[PBEsol] CN in Pnnm, orthorhombic: calculated band gap = 3.8 eV
[HISS] BaAgSn in P213: calculated band gap = 0.0 eV
[HSE06] RhPSe in P2_13, cubic: calculated band gap = 1.9 eV
[r2SCAN] (100)-oriented AgAl surface in P4/mmm, tetragonal, film 4.3 angstroms in thickness: calculated band gap = 0.0 eV
[HSE06] BeCd2SeTe2 in I-4m2, tetragonal: calculated band gap = 1.8 eV
[HSE06] (010)-oriented Ga2Si2O7 surface in P2_1/c, monoclinic, film 4.7 angstroms in thickness: calculated band gap = 4.3 eV
[r2SCAN] (110)-oriented Y2PdGa surface in Fm-3m, cubic, film 9.9 angstroms in thickness: calculated band gap = 0.0 eV
[LDA] fluorite-type PtSn2: calculated band gap = 0.0 eV
[PBEsol+DMFT] CoPtCu in I4mm, (110) surface, 11.3 Å film: calculated band gap = 0.0 eV
[HSE12] CaAuIn in Pnma, orthorhombic: calculated band gap = 0.0 eV
[PBEsol] Ti3MoGe8 in Pm, monoclinic: calculated band gap = 0.0 eV
[HSE06] PbGeSi16C2 in Cm, monoclinic: calculated band gap = 0.0 eV
[HSE06] CoPtNi2Al2 in P4mm, (110) surface, 4.0 Å film: calculated band gap = 0.0 eV
[r2SCAN+D3(BJ)] Ba4AsP in P4/mmm, (101) surface, 4.4 Å film: calculated band gap = 0.0 eV
[HSE06] LaYCo2 in Amm2: calculated band gap = 0.0 eV
[HSE06] RhNi3 in Pm-3m, cubic: calculated band gap = 0.0 eV